DFT results

## TiMoCo6 [Pmm2], neutral Mo-on-Ti antisite, 32-atom cell
PBEsol results
mean outward shift of the defect site's first shell of neighbours: -0.009 Å
largest shift of a host atom: 0.019 Å

## LiLa2MoO6 [P21/c], neutral La vacancy, 40-atom cell
HSE06 results
mean outward shift of the defect site's first shell of neighbours: 0.154 Å
largest shift of a host atom: 0.288 Å

## magnesium cadmium mercury telluride (MgCd<sub>5</sub>Hg<sub>2</sub>Te<sub>8</sub>) [Pm], neutral point defect Va<sub>Te</sub> (site 5 of 8), 32 atoms per supercell
r2SCAN results
mean outward shift of the defect site's first shell of neighbours: 0.235 Å
largest shift of a host atom: 0.716 Å

## magnesium platinum antimonide (Mg<sub>2</sub>Pt<sub>5</sub>Sb) [Pbam], neutral point defect Va<sub>Sb</sub>, 32 atoms per supercell
r2SCAN results
mean outward shift of the defect site's first shell of neighbours: -0.080 Å
largest shift of a host atom: 0.211 Å

## palladium gold arsenide (Pd<sub>5</sub>AuAs) [P4/mmm], neutral point defect Va<sub>As</sub>, 28 atoms per supercell
r2SCAN results
mean outward shift of the defect site's first shell of neighbours: -0.068 Å
largest shift of a host atom: 0.073 Å

## copper aluminum selenide (CuAl<sub>2</sub>Se<sub>4</sub>) [P-42m], neutral point defect Va<sub>Al</sub>, 28 atoms per supercell
r2SCAN results
mean outward shift of the defect site's first shell of neighbours: -0.560 Å
largest shift of a host atom: 0.838 Å

## LiAgCl2 [I-42d], neutral Li-on-Ag antisite, 32-atom cell
r2SCAN results
mean outward shift of the defect site's first shell of neighbours: -0.183 Å
largest shift of a host atom: 0.185 Å

## Ga2AlBN4 [P-42m], neutral Ga vacancy, 32-atom cell
HSE06 results
mean outward shift of the defect site's first shell of neighbours: 0.119 Å
largest shift of a host atom: 0.144 Å

## Nb-V-Pt compound Nb<sub>6</sub>VPt [I4/mmm], neutral antisite vanadium on the Nb sublattice (next to 12 Nb, 1 Pt and 1 V), 32 atoms per supercell
r2SCAN results
mean outward shift of the defect site's first shell of neighbours: -0.023 Å
largest shift of a host atom: 0.037 Å

## La<sub>8</sub>As<sub>4</sub>PSe<sub>3</sub> [R-3m], neutral point defect Va<sub>As</sub> (site 1 of 2), 32 atoms per supercell
r2SCAN results
mean outward shift of the defect site's first shell of neighbours: 0.064 Å
largest shift of a host atom: 0.064 Å

## Rh-Pt compound Rh<sub>2</sub>Pt<sub>7</sub> [P-31m], neutral point defect Va<sub>Pt</sub> (next to 10 Pt and 2 Rh), 27 atoms per supercell
r2SCAN results
mean outward shift of the defect site's first shell of neighbours: -0.070 Å
largest shift of a host atom: 0.084 Å

## magnesium cadmium zinc selenide (Mg<sub>3</sub>CdZn<sub>2</sub>Se<sub>6</sub>) [Cm], neutral point defect Va<sub>Mg</sub> (site 3 of 3), 36 atoms per supercell
r2SCAN results
mean outward shift of the defect site's first shell of neighbours: -0.094 Å
largest shift of a host atom: 0.173 Å